Calculations on an In atom (bonded to 6 O at 2.03 to 2.33 Å) in non-crystalline In-Ga oxide of metal composition In:Ga = 3:1 (defect-free, quenched sample 1) with r²SCAN (remark: such values missed their lab check, which had only other elements; a learned potential made the glass) yield a QCC C_Q for In-115 of 198 MHz and an electric field gradient asymmetry parameter of 0.81.